Ca2MnO3 (P-3m1); r2SCAN+U and HSE06; frequency of the strongest IR mode: 276 cm-1; highest infrared intensity among the vibrational modes: 1957 km/mol; ΣI_IR: 4159 km/mol; highest polar LO phonon frequency: 583 cm-1
ZnTi(SO4)3 (R3c); r²SCAN; frequency of the strongest IR mode: 929 cm-1; highest infrared intensity among the vibrational modes: 4329 km/mol; ΣI_IR: 22243 km/mol; highest polar LO phonon frequency: 1307 cm-1
HoPS (Pnma); r²SCAN; frequency of the strongest IR mode: 238 cm-1; highest infrared intensity among the vibrational modes: 287 km/mol; ΣI_IR: 968 km/mol; highest polar LO phonon frequency: 395 cm-1
CaScMo2O8 (I-4); r2SCAN+U and HSE06; frequency of the strongest IR mode: 677 cm-1; highest infrared intensity among the vibrational modes: 3629 km/mol; ΣI_IR: 12985 km/mol; highest polar LO phonon frequency: 887 cm-1
Ag(BF4)3 (R3c); r2SCAN and HSE06; frequency of the strongest IR mode: 656 cm-1; highest infrared intensity among the vibrational modes: 2846 km/mol; ΣI_IR: 11280 km/mol; highest polar LO phonon frequency: 1303 cm-1
In2GaF5 (C2/c); r2SCAN+rVV10 and r2SCAN; frequency of the strongest IR mode: 533 cm-1; highest infrared intensity among the vibrational modes: 481 km/mol; ΣI_IR: 2646 km/mol; highest polar LO phonon frequency: 594 cm-1
KAsO2 (Pbcm); r²SCAN; frequency of the strongest IR mode: 514 cm-1; highest infrared intensity among the vibrational modes: 579 km/mol; ΣI_IR: 1913 km/mol; highest polar LO phonon frequency: 860 cm-1
CaSn2O3 (Pnma); r2SCAN+rVV10 and r2SCAN; frequency of the strongest IR mode: 421 cm-1; highest infrared intensity among the vibrational modes: 1595 km/mol; ΣI_IR: 5333 km/mol; highest polar LO phonon frequency: 712 cm-1
Ag2Sc2HfS6 (P-31m); r²SCAN; frequency of the strongest IR mode: 222 cm-1; highest infrared intensity among the vibrational modes: 4184 km/mol; ΣI_IR: 6697 km/mol; highest polar LO phonon frequency: 365 cm-1
olivine-type LiScSiO4; r²SCAN; frequency of the strongest IR mode: 809 cm-1; highest infrared intensity among the vibrational modes: 839 km/mol; ΣI_IR: 5807 km/mol; highest polar LO phonon frequency: 1085 cm-1
CaBi2O4 (C2/m); r²SCAN; frequency of the strongest IR mode: 254 cm-1; highest infrared intensity among the vibrational modes: 2018 km/mol; ΣI_IR: 5905 km/mol; highest polar LO phonon frequency: 576 cm-1
In2Te5 (C2/m); r2SCAN+rVV10 and r2SCAN; frequency of the strongest IR mode: 42 cm-1; highest infrared intensity among the vibrational modes: 763 km/mol; ΣI_IR: 1575 km/mol; highest polar LO phonon frequency: 200 cm-1
BiHfSbO6 (P-31c); r²SCAN; frequency of the strongest IR mode: 384 cm-1; highest infrared intensity among the vibrational modes: 2737 km/mol; ΣI_IR: 9879 km/mol; highest polar LO phonon frequency: 674 cm-1
Pb8Cd(BO3)6 (R-3); r²SCAN; frequency of the strongest IR mode: 1210 cm-1; highest infrared intensity among the vibrational modes: 14662 km/mol; ΣI_IR: 28013 km/mol; highest polar LO phonon frequency: 1304 cm-1
YCu2O4 (C2/c); PBEsol+U; frequency of the strongest IR mode: 576 cm-1; highest infrared intensity among the vibrational modes: 762 km/mol; ΣI_IR: 3530 km/mol; highest polar LO phonon frequency: 637 cm-1
CaGa4O7 (Pmn21); r²SCAN; frequency of the strongest IR mode: 596 cm-1; highest infrared intensity among the vibrational modes: 1073 km/mol; ΣI_IR: 6509 km/mol; highest polar LO phonon frequency: 803 cm-1
LiIn(CN2)2 (Pbcn); r²SCAN; frequency of the strongest IR mode: 2109 cm-1; highest infrared intensity among the vibrational modes: 6170 km/mol; ΣI_IR: 9311 km/mol; highest polar LO phonon frequency: 2258 cm-1
ZnSe; r²SCAN; frequency of the strongest IR mode: 204 cm-1; highest infrared intensity among the vibrational modes: 345 km/mol; ΣI_IR: 345 km/mol; highest polar LO phonon frequency: 248 cm-1; vs measured: zone-centre LO phonon 253 cm⁻¹ (cubic, 298 K, Raman scattering)
Hf3GeO8 (I-42m); r²SCAN; frequency of the strongest IR mode: 569 cm-1; highest infrared intensity among the vibrational modes: 3727 km/mol; ΣI_IR: 11243 km/mol; highest polar LO phonon frequency: 795 cm-1
Ru2SbAs3 (Pm); r²SCAN; frequency of the strongest IR mode: 208 cm-1; highest infrared intensity among the vibrational modes: 958 km/mol; ΣI_IR: 3562 km/mol; highest polar LO phonon frequency: 318 cm-1
MgHg2Te3 (Cc); r2SCAN+rVV10 and r2SCAN; frequency of the strongest IR mode: 248 cm-1; highest infrared intensity among the vibrational modes: 211 km/mol; ΣI_IR: 1108 km/mol; highest polar LO phonon frequency: 263 cm-1
W2MoSe2S4 (P-6m2); r2SCAN+rVV10 and r2SCAN; frequency of the strongest IR mode: 294 cm-1; highest infrared intensity among the vibrational modes: 97.7 km/mol; ΣI_IR: 116 km/mol; highest polar LO phonon frequency: 433 cm-1
GdCr3(BO3)4 (R32); r2SCAN+U and HSE06; frequency of the strongest IR mode: 1214 cm-1; highest infrared intensity among the vibrational modes: 8740 km/mol; ΣI_IR: 20500 km/mol; highest polar LO phonon frequency: 1449 cm-1
BaPdO3 (P63cm); r²SCAN; frequency of the strongest IR mode: 459 cm-1; highest infrared intensity among the vibrational modes: 1583 km/mol; ΣI_IR: 2825 km/mol; highest polar LO phonon frequency: 617 cm-1